Simulation summary

orthorhombic FeCoSi in No. 62, Ga(Si) defect, 25% Ga-doped / PBEsol+DMFT / maximum long-time d-shell magnetic moment in the paramagnetic phase: 1.702 μB / largest instantaneous d-electron local moment: 2.236 μB
monoclinic In4Ga2AlAs7 in No. 8, neutral V(As) defect (site 1 of 7), 42-atom supercell, referenced to the pure elements / r²SCAN+D3(BJ) (remark: doubtful: it includes the strain energy of another functional's geometry) / defect formation enthalpy ΔH_f: 2.85 eV
triclinic Hf2Zr2S3Se5 in No. 1, neutral V(S) defect (site 3 of 3), 24-atom supercell, referenced to the pure elements / SevenNet-l3i5+D3(BJ) (machine-learned potential) / defect formation enthalpy ΔH_f: 3.69 eV
half-Heusler LiMgBi in F-43m / PET-OMAD-S (machine-learned potential) / modulus of rigidity (Hill average): 20.83 GPa / polycrystalline Young's modulus (Hill): 50.94 GPa / elastic stiffness constant C11: 52.87 GPa / elastic stiffness constant C12: 19.52 GPa / elastic stiffness constant C44: 24.17 GPa / VRH Poisson's ratio: 0.223
monoclinic HgP2 (11-20) in No. 8, 10.0 Å thin film / r2SCAN / surface formation energy: 0.43 J m-2
Sc2Ag6As4O15N in Cm / r²SCAN+rVV10 / largest single-site spin moment (m_max): 0.638 μB
orthorhombic V2W2CN3 in No. 42, O(N) defect (next to 4 V and 2 W), substitution level 1/9 / r2SCAN / lattice constant a: 5.507 Å / b-axis length: 5.656 Å / c: 9.741 Å / ⟨d⟩ from the doped site to its 6 NNs: 2.157 Å / volumetric strain based on volume per atom: 0.350 %
monoclinic BiSb3Se6 (100) in No. 11, 11.4 Å thin film / HSE06 / average distance from each atom to its closest neighbor: 2.665 Å / slab thickness d between the centres of the outermost atoms: 9.384 Å / shortest interatomic distance d_min: 2.532 Å
tetragonal Nb3B2 in No. 127 / HSEsol / density of states N(E) averaged over approximately E_F ± 0.4 eV: 0.238 states/eV per atom
triclinic InAl2As3 in No. 1 / WC / theoretical widest gap in the density of states around E_F: 0.803 eV / theoretical HOMO-LUMO gap: 0.803 eV
tetragonal Sc3Ir2Sn in No. 123, neutral O(i) defect, 24-atom supercell, referenced to the pure elements / MACE-MPA-0 (machine-learned potential) / defect formation enthalpy ΔH_f: -3.12 eV
Ti8Al3 in C2/m, Zn substituting for Al (next to 12 Ti), 1 in 9 / HSE06 / density of states N(E) averaged over approximately E_F ± 0.4 eV: 0.643 states/eV per atom
Y2Pt3NiGe4 in C222, Ga substituting for Ge (site 2 of 3), 1 in 12 / PBEsol / lattice constant a: 5.843 Å / b-axis length: 5.867 Å / c: 10.26 Å / ⟨d⟩ from the doped site to its 8 NNs: 2.713 Å / volumetric strain based on volume per atom: 0.267 %
tetragonal Ir2PtNiAl4 (110) in No. 99, 8.3 Å thin film / HSE06 / theoretical band gap: 0.00 eV
trigonal Rb2LiAlF6 (11-20) in No. 164, 8.8 Å thin film / HSE06 / theoretical minimum direct band gap: 7.286 eV
monoclinic RbAuBr4 (001) in No. 14, 17.5 Å thin film / HSE06 / average distance from each atom to its closest neighbor: 2.638 Å / slab thickness d between the centres of the outermost atoms: 16.67 Å / shortest interatomic distance d_min: 2.433 Å